Relaxed structures from a DFT study of K on Al's site in GaAl3P4 (P-43m)

They can include metastable forms and reference structures, such as a clean host or a free molecule. Learned potentials proposed many of the starting structures, and made any amorphous part.

A periodic cell (Al35Ga12KP48, charge +1, atomic moments summing to 0.5 μB), relaxed in r2SCAN:
96
Lattice="5.4726 10.9453 5.4726 5.4726 5.4726 -10.9453 -5.4726 10.9453 -5.4726" pbc="T T T"
P 1.348 17.808 -15.02
P 1.377 15.041 -12.333
Al 2.728 13.691 -10.947
Ga 0.044 16.309 -10.875
Al 2.823 19.091 -10.882
P 3.753 9.925 -9.966
P 1.304 12.368 -9.598
P 4.104 15.044 -9.581
P 1.366 17.77 -9.57
P 6.838 17.773 -9.572
P -1.403 15.004 -9.532
P 4.129 20.536 -9.55
Al 2.634 11.039 -8.206
Al -0.03 13.677 -8.167
Al 5.472 13.685 -8.212
Al 2.743 16.399 -8.202
Al 0.001 19.142 -8.202
Al 5.464 19.13 -8.214
Al 2.73 21.882 -8.193
Al 8.192 21.886 -8.224
Al 5.463 24.621 -8.209
K 5.079 8.565 -7.834
P 1.374 9.559 -6.851
P 4.106 12.306 -6.851
P 6.795 20.531 -6.876
P -1.38 12.305 -6.834
P 1.372 15.039 -6.843
P 6.839 15.042 -6.843
P 4.097 17.781 -6.842
P 1.362 20.513 -6.841
P 4.088 23.265 -6.844
P 3.743 6.445 -6.485
P 7.217 9.907 -6.514
Al 8.136 19.094 -5.572
Ga -0.006 10.945 -5.474
Al 2.731 13.674 -5.469
Al 8.219 13.692 -5.476
Ga 0.006 16.407 -5.475
Ga 5.462 16.401 -5.478
Al 2.732 19.145 -5.473
Ga 5.445 21.888 -5.479
Al 2.631 8.203 -5.372
Ga -5.416 10.974 -5.443
Ga 5.469 11.028 -5.39
Al -2.767 13.624 -5.436
P -1.373 9.581 -4.119
P 4.11 9.561 -4.116
P 1.37 12.304 -4.106
P -1.361 15.027 -4.122
P 4.093 15.043 -4.104
P 9.592 15.048 -4.118
P 1.368 17.78 -4.109
P 6.835 17.777 -4.103
P 4.099 20.514 -4.108
P 1.3 6.814 -4.036
P 6.856 12.369 -4.048
Al -2.767 10.968 -2.789
Al 8.126 16.303 -2.781
Al -2.634 16.484 -2.791
Al 2.729 5.461 -2.716
Al -0.035 8.249 -2.734
Al 2.724 10.928 -2.74
Al 0.002 13.675 -2.734
Al 5.418 13.674 -2.708
Al 2.726 16.412 -2.738
Al 5.46 19.143 -2.741
Al 0.036 19.177 -2.746
Al 2.738 21.881 -2.732
P 1.375 4.076 -1.369
P 4.103 6.836 -1.37
P -1.403 6.877 -1.407
P 1.366 9.566 -1.367
P -1.367 12.291 -1.388
P 4.075 12.287 -1.363
P 1.367 15.042 -1.369
P -1.324 17.829 -1.365
P 4.094 17.784 -1.375
P 1.377 20.525 -1.368
P 6.78 15.009 -1.337
Ga 0.051 5.542 -0.103
Al 2.742 8.206 -0.005
Ga 0.002 10.939 -0.004
Ga 5.468 10.937 0.004
Al 2.721 13.668 0.003
Al 8.187 13.658 0.01
Ga 0.014 16.419 -0.002
Ga 5.437 16.415 0.01
Al 2.735 19.155 -0.006
P 1.366 6.842 1.366
P 4.105 9.564 1.365
P 6.831 12.3 1.38
P 4.085 15.037 1.372
P 1.366 17.795 1.367
Al 2.739 10.927 2.729
Al 5.458 13.671 2.736
P 4.109 12.285 4.096

A periodic cell (Al35Ga12KP48, charge +3, atomic moments summing to 0.5 μB), relaxed in r2SCAN:
96
Lattice="5.4726 10.9453 5.4726 5.4726 5.4726 -10.9453 -5.4726 10.9453 -5.4726" pbc="T T T"
P 1.332 17.869 -14.986
P 1.513 15.013 -12.414
Ga 0.507 16.511 -11.027
Ga -0.069 11.038 -10.853
Al 2.787 13.722 -10.927
Al 2.926 19.163 -10.863
P 3.365 9.913 -10.309
P -1.666 15.344 -9.888
P 6.783 12.215 -9.605
P 1.237 12.526 -9.591
P 4.155 15.052 -9.549
P 1.531 17.844 -9.472
P 4.265 20.549 -9.46
Al 2.507 11.044 -8.301
Al -2.731 10.936 -8.192
Al 5.486 13.62 -8.222
Al -0.043 13.9 -8.246
Al 5.506 19.003 -8.208
Al 0.001 19.135 -8.18
Al 2.736 21.849 -8.191
Al 5.487 24.6 -8.206
Al 2.865 16.423 -8.138
K 4.586 8.355 -7.961
P 1.438 9.489 -6.852
P 4.074 12.215 -6.941
P -1.381 12.426 -6.935
P 1.385 15.114 -6.853
P 4.087 23.258 -6.85
P 6.858 14.963 -6.831
P 1.387 20.482 -6.825
P 7.079 9.673 -6.672
P 4.213 17.78 -6.714
P 7.198 20.776 -6.439
P 3.797 6.049 -6.044
Ga 0.032 11.002 -5.572
Ga 5.451 10.909 -5.492
Al 2.714 13.619 -5.549
Al 8.233 13.622 -5.46
Ga 0 16.436 -5.461
Al 8.173 18.737 -5.501
Ga -5.381 10.939 -5.397
Al -2.765 13.66 -5.434
Ga 5.525 16.284 -5.406
Al 2.757 19.151 -5.429
Al 2.624 8.107 -5.248
P -1.374 9.672 -4.223
P 4.117 9.522 -4.113
P 1.383 12.293 -4.138
P 6.842 12.257 -4.109
P -1.34 15.03 -4.13
P 4.058 14.963 -4.145
P 9.605 15.008 -4.091
P 1.386 17.774 -4.097
P 4.133 20.51 -4.065
P 1.153 6.839 -4.013
P 6.878 17.625 -3.941
Al -2.656 5.546 -2.756
Al -0.071 8.381 -2.766
Al 2.722 10.904 -2.758
Al -2.697 11.038 -2.835
Al 5.365 13.557 -2.78
Al 0.024 13.669 -2.757
Al -2.685 16.404 -2.783
Al 2.731 16.369 -2.76
Al 2.584 5.528 -2.697
Al 0.025 19.134 -2.726
Al 5.479 19.107 -2.708
Al 8.168 16.113 -2.607
P 1.334 4.051 -1.37
P 4.083 6.803 -1.4
P -1.366 6.989 -1.441
P 1.379 9.573 -1.361
P 4.065 12.229 -1.363
P -1.319 12.306 -1.366
P 6.644 14.899 -1.364
P 1.388 15.012 -1.375
P -1.34 17.762 -1.363
P 4.077 17.752 -1.389
P 1.381 20.51 -1.358
Ga -0.06 5.527 -0.186
Al 8.075 13.596 -0.057
Al 2.699 8.133 -0.021
Ga 0.03 10.939 0.008
Ga 5.449 10.876 0
Al 2.742 13.648 -0.012
Ga 0.064 16.412 -0.017
Ga 5.38 16.379 0.005
Al 2.748 19.15 -0.017
P 4.095 9.471 1.342
P 6.813 12.249 1.382
P 1.445 12.267 1.403
P 4.067 15.004 1.392
P 1.394 17.783 1.374
Al 2.764 10.811 2.726
Al 5.455 13.64 2.727
P 4.157 12.165 4.059

A periodic cell (Al35Ga12KP48, charge -2), relaxed in r2SCAN:
96
Lattice="5.4726 10.9453 5.4726 5.4726 5.4726 -10.9453 -5.4726 10.9453 -5.4726" pbc="T T T"
P 1.359 15.057 -12.322
P 4.082 17.773 -12.326
Ga 0.012 10.942 -10.955
Ga 5.415 10.953 -10.982
Al 2.717 13.683 -10.964
Ga 5.46 16.412 -10.954
Ga -0.062 16.379 -10.934
Al 2.793 19.164 -10.884
Ga 5.466 21.891 -10.945
P 3.908 9.735 -9.766
P 1.34 12.353 -9.588
P 4.099 15.035 -9.583
P 1.359 17.769 -9.592
P 6.841 17.76 -9.571
P -1.391 15.011 -9.534
P 4.165 20.503 -9.519
Al 2.705 10.956 -8.262
Al -2.7 10.944 -8.217
Al 0.002 13.682 -8.217
Al 5.469 13.658 -8.216
Al 2.728 16.407 -8.223
Al -0.004 19.139 -8.226
Al 5.499 19.14 -8.19
Al 2.739 21.885 -8.219
Al 8.201 21.882 -8.207
Al 5.471 24.63 -8.214
K 5.646 8.418 -7.992
P 1.384 9.56 -6.851
P -1.318 12.311 -6.876
P 4.093 12.298 -6.851
P 4.107 17.765 -6.856
P 1.369 20.509 -6.853
P 6.831 20.505 -6.859
P 1.374 15.041 -6.845
P 6.84 15.023 -6.845
P 4.099 23.259 -6.845
P 3.903 6.647 -6.692
P 7.285 10.012 -6.41
Al 2.701 8.142 -5.454
Al -2.721 8.201 -5.481
Ga 0.007 10.924 -5.492
Al -2.723 13.618 -5.501
Al 2.735 13.663 -5.481
Al 8.221 13.661 -5.467
Ga -0.007 16.394 -5.479
Ga 5.475 16.399 -5.469
Al 2.751 19.139 -5.491
Al 8.198 19.156 -5.492
Ga 0.001 5.471 -5.446
Ga 5.487 11.007 -5.405
P -3.959 12.143 -4.271
P -1.327 9.543 -4.121
P 4.095 9.558 -4.121
P 1.365 12.303 -4.106
P -1.386 15.036 -4.111
P 4.094 15.032 -4.104
P 9.576 15.043 -4.115
P 1.387 17.762 -4.134
P 6.847 17.762 -4.11
P 4.118 20.505 -4.119
P 1.336 6.832 -4.045
P 6.825 12.385 -4.021
Al -2.726 10.906 -2.794
Al 0.072 19.168 -2.771
Al 2.715 5.444 -2.725
Al -0.01 8.207 -2.732
Al 2.727 10.915 -2.747
Al -0.017 13.668 -2.74
Al 5.431 13.69 -2.678
Al 2.736 16.401 -2.738
Al 8.173 16.36 -2.711
Al -2.668 16.486 -2.72
Al 5.49 19.135 -2.742
P 1.358 4.085 -1.356
P 4.098 6.83 -1.377
P -1.392 6.879 -1.407
P 1.366 9.566 -1.365
P 4.068 12.285 -1.362
P 1.363 15.034 -1.37
P 4.108 17.77 -1.375
P -1.285 17.861 -1.394
P 1.416 20.5 -1.419
P 6.789 15.017 -1.337
Al 2.728 8.189 0
Ga 5.472 10.933 -0.003
Al 2.722 13.664 0.011
Al 8.2 13.671 0.007
Ga 0.039 21.85 -0.033
P 1.361 6.822 1.357
P 4.111 9.555 1.358
P 6.842 12.296 1.372
P 4.095 15.033 1.376
P 1.375 17.788 1.364
Al 2.745 10.917 2.736
Al 5.469 13.662 2.748
P 4.099 12.287 4.098

A periodic cell (Al35Ga12KP48, charge -2), relaxed in r2SCAN:
96
Lattice="5.4726 10.9453 5.4726 5.4726 5.4726 -10.9453 -5.4726 10.9453 -5.4726" pbc="T T T"
Al 0 13.689 -13.682
P 4.075 12.343 -12.336
P 1.36 15.067 -12.32
P 4.083 17.784 -12.323
Al 2.731 8.234 -10.956
Ga 0.013 10.943 -10.953
Ga 5.424 10.956 -10.964
Al 2.72 13.686 -10.96
Ga 5.46 16.419 -10.953
Ga -0.051 16.371 -10.902
Al 2.768 19.193 -10.91
Ga 5.464 21.896 -10.946
P 3.951 9.719 -9.727
P 1.356 12.342 -9.592
P 4.099 15.042 -9.581
P 1.364 17.783 -9.588
P 6.839 17.768 -9.57
P -1.379 14.992 -9.517
P 4.145 20.516 -9.533
Al 2.722 10.952 -8.255
Al 0.018 8.194 -8.209
Al -2.707 10.938 -8.213
Al 0.021 13.661 -8.216
Al 5.469 13.664 -8.214
Al 2.728 16.413 -8.222
Al 5.484 19.145 -8.2
Al 2.738 21.893 -8.211
Al 8.199 21.883 -8.204
K 5.552 8.083 -8.081
P -1.305 12.302 -6.885
P 4.104 17.771 -6.853
P 6.823 20.505 -6.863
P 1.385 9.565 -6.847
P 4.096 12.305 -6.847
P 1.375 15.04 -6.849
P 6.84 15.033 -6.843
P 9.571 17.771 -6.842
P 1.369 20.513 -6.848
P 4.101 23.263 -6.841
P 3.792 6.556 -6.574
P 7.105 9.851 -6.591
Al -2.723 8.201 -5.48
Ga 0.004 10.921 -5.485
Al -2.697 13.638 -5.527
Al 2.737 13.667 -5.482
Al 8.22 13.675 -5.464
Ga -0.005 16.394 -5.484
Ga 5.476 16.408 -5.467
Al 2.748 19.143 -5.486
Ga 0.004 5.467 -5.448
Al 2.682 8.165 -5.422
Ga 5.503 10.992 -5.434
P -3.846 12.058 -4.371
P -1.312 9.521 -4.112
P 4.1 9.572 -4.116
P 1.365 12.308 -4.106
P -1.382 15.043 -4.112
P 4.095 15.034 -4.105
P 9.579 15.052 -4.108
P 1.384 17.756 -4.136
P 6.85 17.771 -4.106
P 4.118 20.507 -4.117
P 1.33 6.825 -4.03
P 6.833 12.37 -4.041
Al 5.467 8.201 -2.75
Al -2.696 10.891 -2.788
Al 0.047 19.144 -2.779
Al -0.002 2.723 -2.723
Al 2.725 5.444 -2.726
Al -0.011 8.187 -2.715
Al 2.719 10.914 -2.745
Al -0.017 13.673 -2.743
Al 5.422 13.665 -2.695
Al 8.148 16.346 -2.707
Al 2.737 16.402 -2.736
Al -2.694 16.464 -2.713
P 1.359 4.094 -1.357
P 4.098 6.836 -1.375
P 1.359 9.566 -1.363
P 4.06 12.279 -1.361
P 1.361 15.039 -1.369
P -1.311 17.845 -1.387
P 4.109 17.771 -1.374
P 1.401 20.473 -1.434
P 6.771 14.99 -1.345
Ga 0.038 21.838 -0.054
Al 2.726 8.196 0.001
Ga 5.471 10.936 0.001
Al 2.723 13.67 0.01
Al 8.201 13.675 0.011
P 1.366 6.832 1.362
P 4.107 9.56 1.36
P 6.841 12.299 1.376
P 4.093 15.036 1.377
P 1.372 17.789 1.367
Al 2.745 10.928 2.74

A periodic cell (Al35Ga12KP48, atomic moments summing to 1 μB), relaxed in r2SCAN with forces of up to 0.11 eV/Å left:
96
Lattice="5.4726 10.9453 5.4726 5.4726 5.4726 -10.9453 -5.4726 10.9453 -5.4726" pbc="T T T"
Al -0.004 13.679 -13.672
P 1.356 15.053 -12.316
P 1.84 20.907 -11.861
Al 2.716 13.695 -10.962
Ga -0.074 16.395 -10.963
Al 2.828 19.051 -10.843
P 3.647 9.949 -10.021
P 6.832 12.272 -9.567
P 1.305 12.372 -9.599
P -1.401 15.03 -9.555
P 4.103 15.026 -9.578
P 1.346 17.739 -9.572
P 6.843 17.754 -9.565
P 6.843 23.257 -9.572
P 4.141 20.517 -9.529
K 5.433 8.898 -8.152
Al -2.728 10.933 -8.201
Al 2.6 11.014 -8.193
Al -0.039 13.7 -8.2
Al 5.468 13.66 -8.209
Al 2.728 16.385 -8.209
Al 0.004 19.132 -8.208
Al 5.47 19.108 -8.198
Al 2.737 21.875 -8.176
Al 2.735 5.437 -8.144
P -1.347 12.302 -6.86
P 4.111 12.268 -6.85
P 6.796 20.515 -6.87
P 4.041 6.774 -6.804
P 1.371 9.539 -6.829
P 1.374 15.02 -6.837
P 6.836 15.017 -6.837
P 4.095 17.752 -6.84
P 1.364 20.499 -6.833
P 4.092 23.26 -6.831
Al 8.11 19.048 -5.557
Ga -0.008 5.467 -5.452
Al 2.729 8.108 -5.469
Ga -0.007 10.927 -5.478
Al -2.744 13.598 -5.466
Al 2.732 13.645 -5.468
Ga 0.008 16.396 -5.474
Ga 5.465 16.383 -5.461
Al 2.742 19.13 -5.472
Ga 5.447 21.881 -5.47
Ga -5.423 10.94 -5.43
Al 8.226 13.693 -5.447
Ga 5.469 11.014 -5.342
P 1.334 6.829 -4.059
P 4.097 9.538 -4.111
P -1.368 9.57 -4.116
P -4.071 12.284 -4.127
P 1.367 12.287 -4.097
P -1.368 15.017 -4.119
P 4.089 15.017 -4.1
P 9.579 15.051 -4.087
P 6.83 17.738 -4.08
P 1.376 17.765 -4.107
P 4.099 20.504 -4.102
P 6.858 12.372 -4.019
Al -0.013 8.229 -2.76
Al -2.769 10.94 -2.781
Al -2.609 16.482 -2.757
Al 2.716 5.45 -2.731
Al 2.731 10.906 -2.735
Al -0.001 13.662 -2.731
Al 5.437 13.688 -2.677
Al 2.735 16.395 -2.733
Al 5.468 19.134 -2.737
Al 0.05 19.171 -2.746
P 1.369 4.068 -1.362
P 4.102 6.815 -1.372
P -1.401 6.888 -1.425
P 1.368 9.545 -1.361
P -1.368 12.277 -1.382
P 4.077 12.281 -1.361
P 1.366 15.029 -1.364
P -1.306 17.84 -1.35
P 4.097 17.77 -1.369
P 1.385 20.515 -1.374
P 6.804 15.026 -1.335
Ga 0.013 5.531 -0.116
Al 2.739 8.175 -0.004
Ga 0.005 10.921 -0.002
Ga 5.466 10.928 0.007
Al 2.725 13.656 0.011
Al 8.186 13.667 0.02
Ga 0.018 16.407 0.011
Al 2.74 19.145 -0.004
P 4.101 9.544 1.364
P 6.829 12.291 1.383
P 4.092 15.027 1.376
Al 2.741 10.905 2.74
Al 5.454 13.658 2.746
Al 2.723 16.398 2.724
P 4.107 12.267 4.106

A periodic cell (Al17Ga6KP24, atomic moments summing to 1 μB), relaxed in r2SCAN with forces of up to 0.12 eV/Å left:
48
Lattice="-5.4726 -5.4726 5.4726 -5.4726 5.4726 5.4726 -5.4726 0 -10.9453" pbc="T T T"
P -7.264 0.936 -6.407
Al -8.107 -2.697 -5.549
Ga -5.427 -0.101 -5.353
Al -8.28 2.772 -5.399
P -9.111 -4.543 -4.546
P -9.596 1.34 -4.069
P -12.296 4.109 -4.094
P -6.836 -1.435 -4.018
K -10.952 -3.461 -2.777
Al -8.211 -0.016 -2.677
Al -2.719 -0.035 -2.735
Al -10.933 2.725 -2.739
Al -5.424 2.684 -2.739
P -4.097 -1.385 -1.368
P -12.266 1.338 -1.404
P -6.814 1.372 -1.37
P -9.567 4.105 -1.383
P -9.515 -1.359 -1.339
Al -8.194 -2.692 0
Ga -10.855 -0.019 -0.033
Ga -5.47 -0.023 -0.005
Al -8.188 2.73 -0.003
P -12.214 -1.441 1.333
P -4.085 1.348 1.34
P -9.53 -4.129 1.368
P -6.822 -1.375 1.394
P -9.555 1.378 1.372
P -6.821 4.086 1.363
Al -5.498 -2.782 2.732
Al -2.862 -0.117 2.721
Al -8.199 0 2.734
Al -5.475 2.678 2.691
Al -13.53 -0.115 2.754
Al -10.916 2.679 2.775
P -4.075 4.031 4.008
P -6.854 -4.124 4.108
P -9.579 -1.376 4.073
P -4.18 -1.44 4.141
P -12.305 1.35 4.128
P -6.841 1.381 4.092
Ga -5.48 5.364 5.343
Al -8.203 -2.687 5.466
Ga -10.924 -0.021 5.475
Ga -5.531 -0.004 5.495
Al -8.204 2.732 5.473
P -6.891 -1.332 6.788
P -9.581 1.377 6.84
Al -8.183 -0.006 8.145

A periodic cell (Al35Ga12KP48, atomic moments summing to 1 μB), relaxed in r2SCAN:
96
Lattice="5.4726 10.9453 5.4726 5.4726 5.4726 -10.9453 -5.4726 10.9453 -5.4726" pbc="T T T"
Al 2.73 10.942 -13.671
Al 0.007 13.679 -13.679
P 4.085 12.324 -12.314
P 1.361 15.078 -12.321
P 4.103 17.804 -12.307
Ga 0.019 10.944 -10.954
Al 2.749 8.274 -10.937
Ga 5.425 10.949 -10.912
Al 2.741 13.691 -10.945
Ga 5.473 16.42 -10.941
Al 2.735 19.221 -10.949
Ga 5.466 21.893 -10.945
Ga 0.019 16.345 -10.821
P 4.072 9.613 -9.612
P 1.383 12.32 -9.593
P 4.11 15.05 -9.575
P 1.386 17.803 -9.571
P 6.844 17.781 -9.572
P 4.126 20.522 -9.556
P -1.383 14.982 -9.506
Al 2.773 10.94 -8.256
K 5.491 7.518 -8.198
Al 0.011 8.2 -8.208
Al 8.197 10.948 -8.168
Al 0.054 13.654 -8.208
Al 5.478 13.669 -8.208
Al 2.745 16.414 -8.208
Al 5.476 19.149 -8.21
Al 2.743 21.891 -8.213
P 1.384 9.585 -6.864
P -1.313 12.291 -6.883
P 6.827 20.512 -6.863
P 6.896 9.633 -6.795
P 4.108 12.309 -6.846
P 1.382 15.046 -6.842
P 6.845 15.048 -6.841
P 4.108 17.783 -6.847
P 9.566 17.796 -6.844
P 1.375 20.519 -6.846
P 4.11 23.263 -6.843
P 3.658 6.446 -6.399
Al -2.636 13.751 -5.57
Ga 0.034 10.939 -5.48
Ga 5.525 10.954 -5.493
Al 2.754 13.672 -5.482
Al 8.215 13.684 -5.471
Ga 0.007 16.411 -5.48
Ga 5.475 16.414 -5.474
Al 2.747 19.15 -5.482
Al 2.737 24.6 -5.463
Al 2.651 8.277 -5.372
P -3.647 11.917 -4.548
P 1.336 6.817 -4.052
P -1.294 9.512 -4.13
P 4.125 9.598 -4.101
P 1.382 12.315 -4.103
P 6.85 12.337 -4.08
P 4.105 15.043 -4.105
P -1.362 15.066 -4.092
P 9.594 15.069 -4.096
P 1.388 17.769 -4.126
P 6.851 17.794 -4.115
P 4.123 20.513 -4.118
Al 8.09 16.325 -2.752
Al 0.004 19.118 -2.779
Al 2.758 21.877 -2.759
Al 0.007 2.731 -2.731
Al 2.738 5.464 -2.71
Al 0.004 8.183 -2.692
Al 5.47 8.207 -2.734
Al -2.607 10.858 -2.721
Al 2.733 10.931 -2.733
Al 5.435 13.646 -2.735
Al 0.004 13.677 -2.744
Al 2.736 16.4 -2.74
P 1.348 4.12 -1.36
P 4.104 6.846 -1.365
P 1.369 9.574 -1.36
P 4.08 12.297 -1.359
P 1.365 15.045 -1.367
P -1.35 17.809 -1.373
P 4.11 17.772 -1.379
P 1.4 20.455 -1.438
P 6.777 14.983 -1.337
Ga -0.009 21.811 -0.121
Al 2.728 8.2 0.012
Ga 5.472 10.933 -0.004
Al 2.728 13.677 0.006
Ga 5.453 16.407 0.02
Al 2.748 19.127 -0.005
P 1.372 6.836 1.372
P 4.107 9.57 1.364
P 6.839 12.3 1.374
P 4.093 15.039 1.383
P 1.372 17.788 1.371
Al 2.74 10.936 2.735

A periodic cell (Al35Ga12KP48, charge -1, atomic moments summing to 0.5 μB), relaxed in r2SCAN:
96
Lattice="5.4726 10.9453 5.4726 5.4726 5.4726 -10.9453 -5.4726 10.9453 -5.4726" pbc="T T T"
Al 0.005 13.699 -13.679
Al 2.728 21.886 -13.613
P 1.354 15.065 -12.295
P 4.101 17.798 -12.301
Al 2.733 13.697 -10.957
Al 2.703 19.198 -10.961
Ga 5.46 21.901 -10.951
Ga -0.056 16.447 -10.943
P 3.643 10.028 -9.976
P 6.845 12.315 -9.563
P 1.338 12.366 -9.593
P -1.397 15.055 -9.561
P 4.104 15.053 -9.578
P 1.365 17.792 -9.581
P 6.844 17.787 -9.57
P 4.092 20.531 -9.585
K 5.433 8.252 -8.884
Al 0.014 8.217 -8.213
Al 2.661 11.035 -8.155
Al -0.002 13.726 -8.244
Al 5.467 13.683 -8.208
Al 2.724 16.424 -8.221
Al 8.214 16.42 -8.197
Al 5.434 19.155 -8.25
Al 2.731 21.901 -8.213
Al 2.743 5.479 -8.14
P -1.303 12.314 -6.916
P 4.101 17.784 -6.855
P 6.774 20.539 -6.921
P 4.054 6.803 -6.793
P 1.381 9.565 -6.827
P 6.879 9.634 -6.788
P 4.116 12.325 -6.821
P 6.844 15.05 -6.839
P 1.369 15.053 -6.848
P 9.583 17.794 -6.821
P 1.363 20.526 -6.846
P 4.092 23.279 -6.847
Al 8.103 19.166 -5.554
Al 2.724 2.749 -5.47
Ga 0.007 5.476 -5.465
Al -2.721 8.211 -5.483
Al 2.758 8.158 -5.471
Ga 0.008 10.947 -5.485
Ga 5.522 10.937 -5.462
Al -2.644 13.664 -5.535
Al 2.737 13.688 -5.474
Al 8.217 13.689 -5.46
Ga -0.008 16.407 -5.479
Ga 5.474 16.422 -5.47
Al 2.739 19.154 -5.49
Ga 5.466 21.908 -5.486
P -3.7 11.93 -4.44
P 1.374 6.828 -4.083
P -1.307 9.541 -4.124
P 4.102 9.58 -4.11
P 1.372 12.319 -4.104
P 6.838 12.35 -4.077
P -1.379 15.057 -4.092
P 4.1 15.054 -4.104
P 9.575 15.065 -4.094
P 1.38 17.769 -4.133
P 6.853 17.783 -4.097
P 4.111 20.52 -4.121
Al 0.045 8.218 -2.771
Al 0.013 19.131 -2.782
Al 2.75 21.894 -2.757
Al -0.003 2.741 -2.729
Al 2.726 5.464 -2.719
Al 5.467 8.21 -2.749
Al -2.654 10.862 -2.701
Al 2.738 10.933 -2.744
Al -0.008 13.676 -2.739
Al 5.455 13.683 -2.723
Al 2.737 16.417 -2.736
P 4.098 6.847 -1.367
P -1.382 6.921 -1.449
P 1.374 9.579 -1.365
P 4.083 12.313 -1.372
P 6.808 15.034 -1.367
P 1.363 15.052 -1.371
P -1.349 17.826 -1.382
P 4.112 17.787 -1.378
P 1.392 20.469 -1.447
P 1.356 4.098 -1.337
Ga -0.015 5.585 -0.072
Ga 0.028 21.803 -0.058
Al 2.732 8.208 0.008
Ga 0.002 10.95 -0.002
Ga 5.468 10.952 -0.005
Al 2.728 13.683 0.002
P 4.103 9.582 1.367
P 6.835 12.32 1.371
P 4.098 15.051 1.371
P 1.363 17.805 1.354
Al 2.727 16.433 2.715

A periodic cell (Al35Ga12KP48, charge -1, atomic moments summing to 0.5 μB), relaxed in r2SCAN:
96
Lattice="5.4726 10.9453 5.4726 5.4726 5.4726 -10.9453 -5.4726 10.9453 -5.4726" pbc="T T T"
P 4.068 12.338 -12.327
P 1.367 15.068 -12.331
P 4.085 17.79 -12.322
Al 2.737 8.263 -10.963
Ga 5.439 10.968 -10.96
Ga 5.46 16.427 -10.956
Al 2.746 19.215 -10.958
Ga 0.004 10.946 -10.942
Al 2.717 13.687 -10.95
Ga 5.457 21.901 -10.943
Ga 0.021 16.308 -10.836
P 3.992 9.713 -9.71
P 1.336 12.354 -9.58
P 4.1 15.047 -9.584
P 1.369 17.798 -9.587
P 6.83 17.775 -9.568
P 4.117 20.521 -9.554
P 6.836 23.265 -9.572
P -1.403 14.982 -9.494
Al 2.733 10.969 -8.272
Al 0.003 8.198 -8.198
Al -2.724 10.936 -8.201
Al 0.005 13.656 -8.177
Al 5.47 13.668 -8.217
Al 2.734 16.414 -8.22
Al 8.214 16.413 -8.202
Al 5.461 19.152 -8.212
Al 2.731 21.892 -8.211
Al 8.183 21.886 -8.193
Al 5.459 24.631 -8.203
K 5.137 7.905 -7.867
P 1.382 9.581 -6.856
P -1.348 12.305 -6.853
P 6.8 20.511 -6.861
P 4.098 12.31 -6.85
P 6.838 15.042 -6.842
P 1.373 15.051 -6.847
P 4.098 17.78 -6.846
P 9.565 17.782 -6.832
P 1.362 20.519 -6.845
P 4.092 23.261 -6.835
P 6.985 9.727 -6.748
P 3.565 6.315 -6.314
Ga -0.004 10.939 -5.476
Ga -5.409 10.953 -5.496
Ga 5.536 10.978 -5.481
Al -2.725 13.661 -5.486
Al 2.737 13.671 -5.486
Al 8.219 13.686 -5.467
Ga -0.003 16.409 -5.478
Ga 5.475 16.414 -5.471
Al 2.739 19.15 -5.477
Al 2.61 8.232 -5.353
P -3.979 12.229 -4.229
P -1.346 9.553 -4.114
P 4.112 9.584 -4.125
P 1.363 12.317 -4.107
P 6.838 12.357 -4.062
P 4.089 15.046 -4.107
P -1.374 15.06 -4.115
P 9.586 15.067 -4.107
P 1.373 17.778 -4.12
P 6.851 17.795 -4.103
P 4.109 20.514 -4.104
P 1.29 6.819 -4.015
Al -2.724 10.952 -2.8
Al 8.08 16.286 -2.755
Al 0.019 19.155 -2.757
Al -0.01 2.73 -2.713
Al 2.712 5.454 -2.702
Al -0.051 8.221 -2.702
Al 5.46 8.206 -2.744
Al 2.717 10.925 -2.749
Al 5.408 13.647 -2.724
Al -0.022 13.683 -2.744
Al -2.717 16.448 -2.724
Al 2.722 16.407 -2.736
P 1.356 4.102 -1.355
P 4.096 6.842 -1.375
P 1.356 9.573 -1.37
P 4.057 12.287 -1.361
P 1.352 15.046 -1.366
P -1.341 17.829 -1.382
P 4.092 17.776 -1.368
P 1.381 20.493 -1.405
P 6.741 14.975 -1.327
Al 2.725 8.207 -0.001
Ga 5.463 10.94 0.003
Al 2.709 13.672 0.009
Al 8.19 13.655 0.02
Ga 5.429 16.409 0.035
Al 2.732 19.154 -0.001
P 1.368 6.846 1.355
P 4.099 9.57 1.364
P 6.83 12.298 1.387
P 4.073 15.033 1.389

A periodic cell (Al17Ga6KP24, charge -1, atomic moments summing to 0.5 μB), relaxed in r2SCAN with forces of up to 0.15 eV/Å left:
48
Lattice="-5.4726 -5.4726 5.4726 -5.4726 5.4726 5.4726 -5.4726 0 -10.9453" pbc="T T T"
Al -8.191 -0.069 -8.136
P -9.538 4.026 -6.877
P -9.588 -1.45 -6.805
P -6.91 1.186 -6.711
Al -8.191 2.626 -5.464
Ga -10.866 5.404 -5.46
Al -8.183 -2.838 -5.436
Ga -5.485 -0.084 -5.434
P -9.458 -4.269 -4.171
P -6.844 -1.435 -4.051
P -9.587 1.329 -4.059
P -4.083 1.314 -4.094
P -12.303 4.071 -4.094
K -11.264 -2.373 -3.033
Al -5.469 2.698 -2.788
Al -5.487 -2.758 -2.687
Al -8.172 -0.027 -2.671
Al -2.729 -0.031 -2.726
Al -10.94 2.709 -2.725
P -4.106 -1.381 -1.353
P -12.277 1.326 -1.381
P -6.794 1.381 -1.36
P -9.563 4.057 -1.358
P -9.409 -1.28 -1.204
Al -8.19 -2.747 0.043
Ga -10.892 -0.037 0.03
Ga -5.468 -0.018 0.014
Al -8.205 2.707 0
P -12.301 -1.434 1.351
P -6.834 -1.365 1.414
P -4.072 1.322 1.389
P -9.594 1.4 1.4
P -6.834 4.096 1.352
Al -13.661 -0.07 2.719
Al -8.219 0.023 2.716
Al -5.444 2.748 2.67
Al -5.524 -2.726 2.779
P -9.623 -1.36 4.033
P -6.839 1.437 4.033
P -6.825 -4.159 4.127
P -12.336 1.341 4.113
Al -8.312 -2.808 5.36
Ga -5.425 0.084 5.369
Ga -10.97 -0.001 5.453
Al -8.204 2.745 5.481
P -7.374 -0.874 6.304
P -9.655 1.431 6.832
Al -8.321 0.101 8.237
